First-principles data

PET-OMAD-S (machine-learned potential) run on ordered Ta0.5Nb0.5Si2 (No. 3), W dopant on a Nb site (site 1 of 2), 1 out of 6 finished: ΔE_sub = 0.86 eV
r²SCAN run on AlBN2 (No. 6), O dopant on a N site (4-fold site), 1 out of 16 finished: ΔE_sub = -1.14 eV